Compound  Space group  Theory  K0 [GPa]
monoclinic GaAlB2As2P2  Pm  DFT-PBEsol  100
monoclinic KZrSbO5  C2/c  SevenNet-l3i5 (machine-learned potential)  68
Sr3Ti2ZrO9  P-3m1  DFT-PBEsol  176
tetragonal GdSnC  P4/nmm  DFT (r2SCAN)  39